* Sn₃Ge₃Si₂ in Pmm2: optPBE-vdW calculated band gap 0.00 eV
* BaRhO₆I in P312, strained +6.75% in shear between [112̄0] and [0001]: HISS+SOC calculated smallest direct gap 4.456 eV
* In₃Ga₂AlP₆ in C222: GGA-PBEsol formation energy -0.32 eV per atom
* GaBNP in P3m1, -3% biaxial strain in the (10-10) plane: r²SCAN lattice constant c 5.199 Å, density 4.637 g/cm³, mean distance to the nearest neighbour 1.750 Å, shortest distance from P to its first shell of neighbours 1.946 Å, longest distance from P to its first shell of neighbours 1.978 Å, strain normal to the (10-10) plane 1.191 %
* SrAl in R3̄m: r2SCAN+D3(BJ) volume 36.4 Å³ per atom
* NbCrN in P4/nmm, -2% uniaxial strain along [001]: MACE-MPA-0 (machine-learned potential) (remark: without LO-TO splitting) highest zone-center phonon 531 cm⁻¹
* Mg₂CdZnTe₄ in I4̄2m: GGA-PBEsol (remark: without LO-TO splitting) highest zone-center phonon 263 cm⁻¹
* SrSe₂ in C2/m: r²SCAN volume 28.2 Å³ per atom
* RbKLi₂Se₂ in P4mm, +1.5% (110) biaxial strain: DD-RSH-CAM calculated band gap 4.25 eV
* Pd₂PtTe₃Se₃ in R3: HSE density of states within about 0.4 eV of the Fermi level 0.311 states/eV per atom, highest zone-centre vibration of the computed cell 212.0 cm⁻¹, energy of mixing from PdTeSe and PtTeSe in the P3m1 structure 4.745 meV/atom
* AuZn₅ in P6̄2m: BEEF-vdW density of states within about 0.2 eV of the Fermi level 0.247 states/eV per atom
* SrAgIrGe2 in I-4m2: GGA-PBEsol elastic constant C33 129.0 GPa, elastic constant C44 47.52 GPa, Drude plasma energy (mean over directions) 4.692 eV, Drude plasma energy (in the basal plane) 4.686 eV, Drude plasma energy (along c) 4.705 eV, resistivity times mean free path, ρλ (mean over directions) 13.79 10⁻¹⁶ Ω m²